DFT results

According to rev-vdW-DF2, an ordered monolayer of the carboxylic acid C7HF5O2 (R-COOH → RCOO* + H*, R = pentafluorophenyl, H* on a surface anion) on bare (101) surface of anatase TiO2 (surface density 2.58 molecules per nm², 1 in each cell) (remark: this kind of calculation missed its lab check; such changes were mostly too negative) has a vacuum level shift ΔE_vac on coating, excluding band bending of -0.62 eV.
At the r2SCAN+rVV10//rev-vdW-DF2 level, SiH4* + I* → SiH3* + HI* at the Si-terminated (10-12) facet of TaSi2 with 6.5 I per nm² already preadsorbed (1.53 nm² surface supercell) (remark: the same calculation in rev-vdW-DF2 missed its lab check on clean surfaces' barriers; the surface itself rearranges; an adsorbed state may be short-lived; the layer rearranges into a higher form than its reference, and a lower one may exist; the barrier may be far too high, as the path may not begin at the reactant's lowest pose; the search may have missed a lower arrangement of the layer) shows an activation barrier for the back reaction starting from separately adsorbed products of 0.73 eV.
According to BEEF-vdW on rescaled rev-vdW-DF2 geometries, nitrogen interstitial in the subsurface region of Ru(10-11) (nitrogen overlayer of 4.5 atoms/nm² (3 per cell), most loosely bound atom at its most stable interstitial site within a depth of 2.15 Å, others left adsorbed) (remark: the same calculation in rev-vdW-DF2 missed its lab check on pure metals) has an energy relative to the N adatom of 1.73 eV.
At the RPBE on rescaled rev-vdW-DF2 geometries level, the RuAl(110) slab with one H atom substituted at the Ru site 4.2 Å below its Al/Ru-terminated surface (H in a side position in the vacancy, including vacancy formation) (remark: the same calculation in rev-vdW-DF2 missed its lab check on pure metals) shows an E_subst(H_Ru) relative to ½ H2(g) and Ru(s) of 1.63 eV.